| crystal | symmetry | system | method | remark | result |
|---|---|---|---|---|---|
| akimotoite (MgSiO3) | R-3 | -1.5% biaxial strain in the (0001) plane | r2SCAN meta-GGA | - | strain energy Es 7.366 meV per atom; average in-plane stress (tensile positive) -9.172 GPa |
| monoclinic LaAsTe3 | P21/m, #11 | ε_[100] = +3%, uniaxial | DFT-LDA | - | strain energy Es 8.232 meV per atom; applied uniaxial stress (σ > 0 for tension) 2.844 GPa |
| Sn2S3Se | P3m1 | +0.75% biaxial strain in the (0001) plane | rev-vdW-DF2 | - | strain energy Es 1.050 meV per atom; average in-plane stress (tensile positive) 0.968 GPa |
| orthorhombic NaKGeAs2 | Ima2, #46 | -1.5% biaxial strain parallel to (001) | WC | - | strain energy Es 1.940 meV per atom; average in-plane stress (tensile positive) -0.797 GPa |
| monoclinic SnGa2Cd3O8 | Cm, #8 | -1.2% biaxial strain parallel to (001) | DFT-LDA | - | strain energy Es 2.329 meV per atom; average in-plane stress (tensile positive) -2.374 GPa |
| monoclinic ScY2NaS4 | C2/m, #12 | +3% strain along [010], no Poisson relaxation | PET-MAD-S 1.6 (machine-learned potential) | - | strain energy Es 6.995 meV per atom; applied uniaxial stress (σ > 0 for tension) 3.491 GPa |
| MgZnO2 | P3m1 | +0.5% biaxial strain in the (0001) plane | optB88-vdW | - | strain energy Es 0.416 meV per atom; average in-plane stress (tensile positive) 1.065 GPa |
| orthorhombic AlMg10As | Amm2, #38 | ε_[010] = +1.2%, uniaxial | DFT (PBEsol) | doubtful | strain energy Es 0.639 meV per atom |
| rhombohedral Ga2CS | R3m, #160 | ε_[0001] = -1%, uniaxial | AM05 | - | strain energy Es 0.633 meV per atom; applied uniaxial stress (σ > 0 for tension) -1.318 GPa |
| rhombohedral ordered Ge0.75Si0.25 | R-3m, #166 | sheared by +1.5% between the [11-20] and [1-100] axes | PET-OMat-S (machine-learned potential) | - | strain energy Es 0.834 meV per atom; τ 0.769 GPa |
| orthorhombic TiO2 | Pnma, #62 | -1.5% biaxial strain parallel to (001) | GFN1-xTB (tight binding) | doubtful: it relaxed to a cell whose proportions differ from the given one's by over 8% | strain energy Es 1.047 meV per atom; average in-plane stress (tensile positive) -0.678 GPa |
| cubic Hf4Zn3SnO12 | Im-3, #204 | ε_[110] = +0.8%, uniaxial | DFT (PBEsol) | - | strain energy Es 0.438 meV per atom; applied uniaxial stress (σ > 0 for tension) 1.638 GPa |
| tetragonal ordered BaZr0.5Ti0.5O3 | P4/mmm, #123 | +4.5% strain along [001], no Poisson relaxation | DFT-LDA | - | strain energy Es 17.61 meV per atom; applied uniaxial stress (σ > 0 for tension) 7.690 GPa |
| ordered GaSe0.75S0.25 | - | freestanding sheet, in-plane strain: +1%, biaxial | DFT (PBEsol) | - | strain energy Es 1.479 meV per atom; mean in-plane 2D stress (positive = tensile) 0.933 N/m |
| ScSbSe2Te | - | freestanding sheet, in-plane strain: +2%, biaxial | rSCAN | - | strain energy Es 6.675 meV per atom; mean in-plane 2D stress (positive = tensile) 1.838 N/m |
| monoclinic PdZrS4 | P2/m, #10 | +2.4% biaxial strain parallel to (100) | vdW-DF | - | strain energy Es 9.385 meV per atom; average in-plane stress (tensile positive) 2.685 GPa |
| BN | F-43m | +1.2% uniaxial strain along [110] | DFT (PBE) | - | strain energy Es 2.321 meV per atom; applied uniaxial stress (σ > 0 for tension) 10.14 GPa |
| orthorhombic Zr2Hf3CN4 | Immm, #71 | +3.6% biaxial strain parallel to (001), zero out-of-plane strain | MACE-MPA-0 (machine-learned potential) | - | strain energy Es 56.35 meV per atom; average in-plane stress (tensile positive) 18.86 GPa |
| MoSe2 | - | freestanding sheet, εyy = +2%, other strain components zero, y in-plane and ⊥ shortest lattice vector | GFN1-xTB (tight binding) | - | strain energy Es 3.037 meV per atom; uniaxial membrane stress (negative in compression) 1.454 N/m |
| orthorhombic Sn2Cu3Ag3 | Pmm2, #25 | -1% biaxial strain parallel to (001) | DFT (PBEsol) | doubtful | strain energy Es 1.278 meV per atom |
| Ni2SiO4 | Fd-3m | +1.2% biaxial strain in the (111) plane | MACE-MPA-0 (machine-learned potential) | - | strain energy Es 3.492 meV per atom; average in-plane stress (tensile positive) 4.723 GPa |
| Tl3SbTe3 | R3m | +6.75% shear strain between [0001] and [11-20] | DFT (PBEsol) | - | strain energy Es 4.462 meV per atom; τ 0.618 GPa |
| trigonal ordered Cd0.5Hg0.5Te | P3m1, #156 | +1% strain along [11-20], no Poisson relaxation | DFT (PBEsol) | - | strain energy Es 0.619 meV per atom; applied uniaxial stress (σ > 0 for tension) 0.582 GPa |
| orthorhombic NbCr3Ta2C6 | Pmmm, #47 | ε_[010] = -0.75%, uniaxial | PET-OMat-S (machine-learned potential) | - | strain energy Es 0.915 meV per atom; applied uniaxial stress (σ > 0 for tension) -3.904 GPa |
| monoclinic ordered BiSbSe1.5S0.5Te | Pm, #6 | sheared by +1.5% between the [100] and [010] axes | PBE+D3(BJ) | - | strain energy Es 0.566 meV per atom; τ 0.422 GPa |
| rhombohedral Al3Cu3Co | R3m, #160 | +2.4% biaxial strain parallel to (0001) | EAM (force field) | doubtful: it relaxed to a cell whose proportions differ from the given one's by over 8% | strain energy Es 7.666 meV per atom; average in-plane stress (tensile positive) 3.618 GPa |
| Cu2O | Pn-3m | +1.2% biaxial strain in the (001) plane | MACE-MPA-0 (machine-learned potential) | - | strain energy Es 0.738 meV per atom; average in-plane stress (tensile positive) 0.753 GPa |
| MnP-type NiSi | Pnma, #62 | +1.5% biaxial strain parallel to (001), zero out-of-plane strain | MACE-MPA-0 (machine-learned potential) | - | strain energy Es 6.279 meV per atom; average in-plane stress (tensile positive) 5.325 GPa |
| rhombohedral VLaO3 | R-3c, #167 | sheared by +1.5% between the [11-20] and [1-100] axes | MACE-MPA-0 (machine-learned potential) | doubtful: the cells may differ in a second way, such as a distortion that only some of them made, so their differences needn't come from the stated change | strain energy Es -2.208 meV per atom; τ 0.483 GPa |
| trechmannite (AgAsS2) | - | +2% biaxial strain parallel to (0001), zero out-of-plane strain | DFT (PBEsol) | - | strain energy Es 5.062 meV per atom; average in-plane stress (tensile positive) 1.989 GPa |
| hexagonal Co6MoTa | P-6m2, #187 | -0.75% biaxial strain parallel to (0001) | EAM (force field) | - | strain energy Es 1.555 meV per atom; average in-plane stress (tensile positive) -2.805 GPa |
| monoclinic CrWB8 | C2/m, #12 | -4.5% biaxial strain parallel to (100), zero out-of-plane strain | PET-OMat-S (machine-learned potential) | - | strain energy Es 78.22 meV per atom; average in-plane stress (tensile positive) -38.79 GPa |